We ran PBEsol (partly with r²SCAN force constants) + T-matrix and Boltzmann transport on Bi incorporated on the Zn sublattice in B4 zinc(II) oxide (charge state +1, free-carrier scattering neglected, defect concentration 1 × 10²⁰ cm⁻³) (remark: the same calculation in r2SCAN missed its lab check on dopants that give free carriers; the defect's scattering is probably a little low) and found that its mean phonon scattering rate at 1.5 THz due solely to defect-induced IFC changes is 26 ns⁻¹, its mean phonon scattering rate at 2 THz due solely to defect-induced IFC changes is 120 ns⁻¹, its mean phonon scattering rate at 3 THz due solely to defect-induced IFC changes is 48 ns⁻¹ and its mean phonon scattering rate at 4 THz due solely to defect-induced IFC changes is 29 ns⁻¹. When wurtzite GaN with Er on 25% of the cation sites (stress-free, one quasi-random Ga36Er12N48 cell) is calculated with HSE (remark: not checked against measurements), the static k value perpendicular to the c-axis at fixed strain is 10.36 and the low-frequency dielectric constant for E ∥ c, clamped cell is 12.71. When an O atom (bonded to 1 In, 1 Ga and 1 Zn; 3.73 Å from the defect) at an O vacancy (charge 0; the missing O was bonded to 2 In and 2 Zn; nearest metals In at 2.1 Å, Zn at 2.1 Å, Zn at 2.6 Å, In at 3.2 Å and In at 3.5 Å) in amorphous multicomponent oxide with In, Ga and Zn cations in a mole ratio of 4:2:3 is calculated with r²SCAN (remark: such values missed their lab check; a learned potential made the glass; it may ionize in a larger cell; includes a lasting rearrangement of the glass), the ¹⁷O quadrupole coupling constant (C_Q) is 4.76 MHz and the quadrupolar asymmetry parameter η<sub>Q</sub> is 0.84. We ran r²SCAN on (100) cleavage with As replacing Si atoms at the fracture plane in silicon in Fd-3m (1.69 As atoms/nm² (1 per 4 primitive surface cells), charge-neutral supercell, cleaved between atomic layers 1.36 Å apart, As on the relaxed cleavage surface) and found that its QTAIM atomic charge q(As) is -0.70 e, its minimum As-Si distance is 2.429 Å, its height of arsenic relative to the outermost substrate atom is 0.05 Å and its atomic magnetic moment of arsenic is 0.01 μ_B. When [MoF<sub>3</sub>(OH)(H<sub>2</sub>O)<sub>2</sub>]⁻ dissolved in water (octahedral quartet, three unpaired electrons) is calculated with B3LYP-D4/C-PCM with no outer waters, the harmonic frequency of the highest-energy normal mode is 3815 cm-1. We ran r²SCAN+rVV10 on a shorted capacitor of polar (Pca21) HfO2 (001) between V-ended VN(111) electrodes (8 cation planes thick, rock-salt VN strained to fit the film, abrupt single-domain model, polarization counted from cubic fluorite) (remark: this method missed its lab check; includes any change in the interface's bonding) and found that its change in electron Schottky barrier height on polarization reversal (P away from minus toward the electrode) is -0.33 eV, its Δφ<sub>Bn</sub> on switching P from pointing toward the electrode to pointing away from it, scaled to the thick-film limit is -0.30 eV and its effective interfacial screening length is -0.025 Å. When P on Al's site in alpha-Al2O3 in R-3c (charge -2, P relaxed off the site, no free-carrier scattering, 1e20 defects/cm³, 300 K, relaxation-time approximation) is calculated with PBEsol (partly with r²SCAN force constants) + T-matrix and Boltzmann transport (remark: the same calculation in r2SCAN missed its lab check on dopants that give free carriers; the defect's scattering is probably a little low), the phonon frequency at 50% cumulative lattice thermal conductivity is 3.8 THz and the phonon mean free path ℓ at which the normalised accumulated κ is 50% is 47 nm. We ran rev-vdW-DF2//r²SCAN+rVV10 on the reaction Hf* + F* + SiBr4(g) → HfBr* + SiFBr3(g) at the added Hf atom (originally bonded to 6 F) on HfF<sub>4</sub>(100) slab with one more HfF<sub>4</sub> unit (1.52 nm² supercell) (remark: not checked against measurements) and found that its ligand-uptake reaction energy is -0.18 eV. We ran a mean-field microkinetic model on r²SCAN+rVV10//rev-vdW-DF2 (worse than guessing on published processes) on thermal ALD of WSi2 on Si-terminated tetragonal WSi2(112) from W(CO)6, then SiHCl3, then H2 (doses: 10 Pa for 2 s then 100 Pa for 10 s then 100 Pa for 10 s, with 5 s purges) (remark: this model missed its lab check; growth from the precursor alone may be false; the model has no sink for the precursor's carbon, so any that stays limits growth; unlimited, CVD-like growth from an endless supply of gas, off the film's composition, with solid C favoured) and found that its net Si gain per ALD cycle at a substrate temperature of 400 °C is 0.037 atoms/nm² and its net W gain per ALD cycle at a substrate temperature of 400 °C is 17 atoms/nm². When a C atom (in C3NiO3; bonded to O and Ni) of the adsorbed product of the step Ni(CO)4 → Ni(CO)3* + CO* on bare Ru(0001) (coverage 0.99 per nm²) is calculated with RPBE ΔSCF on r²SCAN+rVV10 geometries (remark: its lab check passed, but had no case like this; the product may have lower forms), the C 1s core-electron binding energy (CEBE) from E<sub>F</sub> on a scale anchored to one measured line is 285.62 eV. We ran r²SCAN on an O atom (of a hydroxyl; neighbours Ga at 2.05 Å (which has 6 O), In at 2.26 Å (5 O), In at 2.54 Å (5 O); H at 0.984 Å; 0.98 Å from the defect) at interstitial H (charge +1; as a hydroxyl; nearest metals Ga at 2.4 Å, In at 2.6 Å, Zn at 2.6 Å, Ga at 2.8 Å and In at 3.1 Å) in amorphous multicomponent oxide with In, Ga and Zn cations in a mole ratio of 3:2:1 (remark: such values missed their lab check; a learned potential made the glass) and found that its ¹⁷O quadrupole coupling constant (C_Q) is -5.21 MHz and its quadrupolar asymmetry parameter η<sub>Q</sub> is 0.58. We ran ωB97M-V//ωB97X-D3(BJ) on gaseous Al(iPr)Cl (name: chloro(isopropyl)aluminium) and found that its contribution of aluminum 3s atomic orbitals to the molecular orbital holding the excess electron in the relaxed anion is 34 %, its contribution of aluminum 3p atomic orbitals to the molecular orbital holding the excess electron in the relaxed anion is 33 %, its contribution of carbon 2p atomic orbitals to the molecular orbital holding the excess electron in the relaxed anion is 16 %, its contribution of chlorine 3p atomic orbitals to the molecular orbital holding the excess electron in the relaxed anion is 5 %, its residual weight of the relaxed anion's extra-electron orbital after projecting out the occupied free-atom shells is 6 % and its RMS radius of the excess-electron orbital in the relaxed anion is 2.2 Å.